CaRuRhAs2 (I-4m2) by r2SCAN => absorption cross section per unit volume of a small sphere in water from 400 to 700 nm 20 μm²/μm³, absorption cross section per unit volume of a small sphere in water from 700 to 1350 nm 6.1 μm²/μm³
AmOCl (P4/nmm, tetragonal) by r2SCAN => absorption cross section per unit volume of a small sphere in water from 400 to 700 nm 0.56 μm²/μm³, absorption cross section per unit volume of a small sphere in water from 700 to 1350 nm 2.9 μm²/μm³
LaRuPd2Ga4 (R-3m) by r2SCAN => absorption cross section per unit volume of a small sphere in water from 400 to 700 nm 17 μm²/μm³, absorption cross section per unit volume of a small sphere in water from 700 to 1350 nm 5.9 μm²/μm³
Zr2AuIn (I4/mmm) by r2SCAN => absorption cross section per unit volume of a small sphere in water from 400 to 700 nm 17 μm²/μm³, absorption cross section per unit volume of a small sphere in water from 700 to 1350 nm 7.1 μm²/μm³
LaPdCuIn (R3m) by r2SCAN => absorption cross section per unit volume of a small sphere in water from 400 to 700 nm 24 μm²/μm³, absorption cross section per unit volume of a small sphere in water from 700 to 1350 nm 6.3 μm²/μm³
Sc2Ru (I4/mmm) by r2SCAN => absorption cross section per unit volume of a small sphere in water from 400 to 700 nm 15 μm²/μm³, absorption cross section per unit volume of a small sphere in water from 700 to 1350 nm 5.3 μm²/μm³
Ba2MgAu4In3 (P-4m2) by r2SCAN => absorption cross section per unit volume of a small sphere in water from 400 to 700 nm 25 μm²/μm³, absorption cross section per unit volume of a small sphere in water from 700 to 1350 nm 5.2 μm²/μm³
YAu3In (Pmmn) by r2SCAN => absorption cross section per unit volume of a small sphere in water from 400 to 700 nm 23 μm²/μm³, absorption cross section per unit volume of a small sphere in water from 700 to 1350 nm 3.7 μm²/μm³